We ran ωB97M-V//ωB97X-D3(BJ) on gaseous Hf(OH) (name: hydroxohafnium) (remark: an electronic state is unsure; more diffuse functions might bind the anion more; the ion is at best metastable) and found that its Hf 5d weight in the excess-electron MO of the relaxed anion is 87 %, its fraction of the relaxed anion's excess-electron orbital outside the occupied free-atom shells is 13 % and its excess-electron orbital RMS radius (optimised anion) is 1.8 Å.
When gaseous HfCl4(OMe2) (name: tetrachloro(dimethyl ether)hafnium) is calculated with ωB97M-V//ωB97X-D3(BJ), the Hf 5d weight in the excess-electron MO of the relaxed anion is 64 %, the Hf 6s weight in the excess-electron MO of the relaxed anion is 12 %, the Cl 3p weight in the excess-electron MO of the relaxed anion is 11 %, the fraction of the relaxed anion's excess-electron orbital outside the occupied free-atom shells is 12 % and the excess-electron orbital RMS radius (optimised anion) is 1.8 Å.